DFT results

LAK on r²SCAN geometries gives InGaZnO4 (R3m) with Zr on 6.25% of the Ga sites (7.7×10²⁰ cm⁻³) (crystal with Ga and Zn in separate layers, periodic array of neutral dopants, at the undoped r2SCAN lattice, no spin-orbit coupling) (remark: not checked against measurements) an impurity scattering potential for electrons (rms matrix element times cell volume) at q = 0.60 Å⁻¹ and 1.09 eV from the conduction band edge of 36 eV Å³. ωB97M-V//ωB97X-D3(BJ) gives gaseous CF3CH2CF3 (name: 1,1,1,3,3,3-hexafluoropropane) an adiabatic IP of 12.61 eV. DFT (r2SCAN) gives a freestanding [110]-oriented nanowire, 0.46 nm in diameter, of CoSi₂ (cobalt disilicide) (Fm3̄m) (5 atoms per repeat, as Co2Si3, 300 K, current along the wire) (remark: not checked against measurements; magnetic here, unlike the bulk, perhaps spuriously; functionals differ widely on its moments; a lower magnetic state may have been missed) a ballistic conductance of 3.09 G₀, a Sharvin conductance per unit area of 1.44 ×10¹⁵ S/m², a ballistic conductance per unit area relative to bulk of 1.80, a σ/σ_bulk in the constant relaxation time approximation with τ = τ_bulk of 1.56 and a ratio of majority-spin to total ballistic conductance of 40 %. DFT (r2SCAN) gives an extra Ru atom in amorphous HfO2 (Fermi level at mid-gap) (remark: not checked against measurements; a learned potential made the glass) a lowest-energy charge state of 2 e. ωB97X-D3(BJ) gives gaseous SnMeF3⁻ (doublet, anion of: trifluoro(methyl)tin) a widest angle at tin between two Sn–F bonds of 164 degrees. LAK on r²SCAN geometries gives an O atom (bonded to 4 In; 2.77 Å from the defect) at interstitial H (charge +1; as a hydroxyl; nearest metals Ga at 2.4 Å, In at 2.6 Å, In at 2.9 Å, In at 2.9 Å and In at 3.1 Å) in amorphous phase of In-Ga-Zn-O with 3:2:1 cation stoichiometry (remark: such values missed their lab check; a learned potential made the glass; includes a lasting rearrangement of the glass) an oxygen-17 quadrupolar coupling C_Q of -2.06 MHz. TASK on r²SCAN geometries predicts that InP:Bi (F-43m, [Bi] = 1.2×10²¹ cm⁻³, 6.25% of the P sublattice) (periodic array of neutral dopants, at the undoped r2SCAN+rVV10 lattice, no spin-orbit coupling) (remark: not checked against measurements) has a doping-induced valence band edge shift (aligned at the host cores) of 0.219 eV, a VBM spectral weight of 85 %, a Bi-projected weight of the valence-band edge of 15 %, an energy shift of the bottom of the conduction band on doping, with the cores of the host atoms lined up of 0.008 eV, an unfolded spectral weight of the conduction band minimum of 94 % and a bismuth character of the conduction band edge of 1.8 %. ωB97M-V//ωB97X-D3(BJ) predicts that the gas-phase dissociative ionization e⁻ + Ru(C2Me2)(CO)4 → Ru(C2Me2)(CO)3⁺ + CO + 2 e⁻ (C2Me2: 2-butyne) (remark: not checked against measurements; far from the other functionals) has a thermochemical threshold Eth(0 K) of 7.91 eV. r²SCAN-D4//ωB97X-D3(BJ) predicts that the gas-phase dissociative ionization e⁻ + SnCl2(NMe3) → SnCl(NMe3)⁺ + Cl + 2 e⁻ (remark: not checked against measurements) has a thermochemical threshold Eth(0 K) of 10.16 eV. HSE06 ΔSCF on r²SCAN geometries predicts that the V(Si)-Te(Si) associate in c-elemental silicon (charge -2, atom: Te with 6 Si at 2.86 Å, part of the defect) (remark: such values missed their lab check, which had only other elements; one k-point can split like atoms by about 0.3 eV) has a ΔEB(Te 3d) relative to Te_Si (q = +2) of -1.97 eV. r²SCAN-D4//ωB97X-D3(BJ) gives the gas-phase dissociative electron attachment e⁻ + Cu(NH2)(acac) → Cu(NH2) + acac⁻ (acac: acetylacetonato) (remark: not checked against measurements; the double hybrid and the other functionals disagree) a thermochemical threshold Eth(0 K) of 0.93 eV. HSE06 on r²SCAN geometries predicts that a Zn atom (bonded to 4 O; 2.81 Å from the defect) at an O vacancy holding one H (charge +1; as H on metal; the missing O was bonded to 2 In and 2 Zn; nearest metals In at 1.9 Å, In at 2.4 Å, Zn at 2.8 Å, Zn at 2.8 Å and Zn at 3.0 Å) in a-InGaZnO₄ obtained at a quenching rate of 270 K ps⁻¹ (remark: such values missed their lab check; a learned potential made the glass) has a QCC C_Q for Zn-67 of 19.2 MHz.